Computed values

Formula; System; Functional; Remark; Nuclear quadrupole coupling constant C_Q of ¹⁷O [MHz]; Electric field gradient asymmetry parameter
amorphous InGaZnO4 with a low mass density of 5.24 g cm⁻³; O atom (bonded to 2 In and 1 Zn at 1.99 to 2.09 Å), quenched, defect-free, sample ID 7; r2SCAN; "such values missed their lab check; a learned potential made the glass"; 5.17; 0.81